Cl loss from SiHCl3* to give SiHCl2* and Cl* on the Si-terminated (112) facet of tetragonal-phase MoSi2 already covered by 8.1 Cl adatoms per nm² (in-plane cell area 1.24 nm²) was studied in RPBE//rev-vdW-DF2 (remark: the surface itself rearranges; the layer has a lower arrangement that the search missed; the layer rearranges into a higher form than its reference, and a lower one may exist; may include a further rebuilding of the surface; the reactant is unbound in this method, so this means little), where its activation energy from the adsorbed reactant equals 3.72 eV.

dissociation of adsorbed SiH2I2 into SiHI2* and H* on Si-terminated NbSi2(10-12) bearing 3.9 N(CH3)2 per nm² (in-plane cell area 1.53 nm²) was studied in rev-vdW-DF2 (remark: this method missed its lab check on clean surfaces' barriers; an adsorbed state may be short-lived; it may split as it lands; the surface itself rearranges; the layer rearranges into a higher form than its reference, and a lower one may exist; only an estimate, as no saddle converged), where its activation energy from the adsorbed reactant equals 0.55 eV.

Within optB88-vdW//rev-vdW-DF2, the reaction Al(CH3)2Cl* → Al(CH3)Cl* + CH3* on Al/Ni-terminated NiAl(110) precovered with 7.5 Cl per nm² (0.94 nm² cell) (remark: the same calculation in rev-vdW-DF2 missed its lab check on clean surfaces' barriers; the layer rearranges into a higher form than its reference, and a lower one may exist; an adsorbed state may be short-lived; only an estimate, as no saddle converged) is found to have an activation energy from the adsorbed reactant of 0.74 eV.

Within r2SCAN+rVV10//rev-vdW-DF2, CH3NC(CH3)NCH2* → CH3CNCH3* + CH2N* on Al-terminated Ni2Al3(10-11) (remark: the same calculation in rev-vdW-DF2 missed its lab check; a much lower path may exist) is found to have an activation energy from the adsorbed reactant of 1.47 eV and a transition-state level on the energy profile, with the gas-phase reactant as zero of -2.87 eV.

CH3C(CH2)N* → CH3CN* + CH2* on N-precovered, Si-terminated CoSi2(111) (5.4 N/nm²) (in-plane cell area 1.12 nm²) was studied in r2SCAN+rVV10//rev-vdW-DF2 (remark: the same calculation in rev-vdW-DF2 missed its lab check on clean surfaces' barriers; the surface itself rearranges; the layer has a lower arrangement that the search missed; the barrier may be too high, as the path starts above the reactants' lowest state; may include a further rebuilding of the surface; the layer is metastable), where its activation energy from the adsorbed reactant equals 2.91 eV.

Within rev-vdW-DF2, the reaction Rh(MeCp)(chd)* → Rh(MeCp)* + chd* on Rh(111) precovered with 7.6 O per nm² (1.57 nm² cell, chd: 1,3-cyclohexadiene) (remark: this method missed its lab check on clean surfaces' barriers; includes a transfer of charge that depends on the cell, and is probably overstated; the layer has a lower arrangement that the search missed; the search may have missed a lower arrangement of the layer; DFT didn't follow the whole path) is found to have an activation energy from the adsorbed reactant of 0.73 eV.

the reaction HI* → H* + I* on Al/Cu-terminated η2-CuAl(001) (axes b < c < a) was studied in r2SCAN+rVV10//rev-vdW-DF2 (remark: the same calculation in rev-vdW-DF2 missed its lab check; the saddle is mainly another motion than the bond's breaking), where its activation energy from the adsorbed reactant equals 0.06 eV and its transition-state level on the energy profile, with the gas-phase reactant as zero equals -0.32 eV.

Within r2SCAN+rVV10//rev-vdW-DF2, the reaction Ru(dmbd)(CO)3* → Ru(CO)3* + dmbd* on Al-terminated RuAl(100) precovered with 1.9 CH3CH(CH2)CH3 per nm² (1.61 nm² cell, dmbd: 2,3-dimethylbutadiene) (remark: the same calculation in rev-vdW-DF2 missed its lab check on clean surfaces' barriers; DFT didn't follow the whole path) is found to have an activation energy from the adsorbed reactant of 0.42 eV.

the reaction SiH(CH3)3* → Si(CH3)3* + H* on Mo(110) precovered with 2.3 (Cp) per nm² (1.75 nm² cell) was studied in RPBE//rev-vdW-DF2 (remark: an adsorbed state may be short-lived; the reactant is unbound in this method, so this means little), where its activation energy from the adsorbed reactant equals 0.27 eV.

Within RPBE//rev-vdW-DF2, the reaction HfCpCl3* → Hf(cyclo[CCHCHCHCH])Cl3* + H* on Hf/N-terminated HfN(100) is found to have an activation energy from the adsorbed reactant of 1.08 eV and a transition-state level on the energy profile, with the gas-phase reactant as zero of -0.35 eV.

Within rev-vdW-DF2, the reaction Al(N(CH3)2)2I* → Al(N(CH3)2)I* + N(CH3)2* on Al/Cu-terminated θ-CuAl2(101) (remark: this method missed its lab check) is found to have an activation energy from the adsorbed reactant of 0.64 eV and a transition-state level on the energy profile, with the gas-phase reactant as zero of -1.88 eV.

the reaction SiI3CH2CHCH2* → SiI2CH2CHCH2* + I* on Ni/Si-terminated NiSi(010) (axes b < a < c) was studied in rev-vdW-DF2 (remark: this method missed its lab check), where its activation energy from the adsorbed reactant equals 0.19 eV and its transition-state level on the energy profile, with the gas-phase reactant as zero equals -2.16 eV.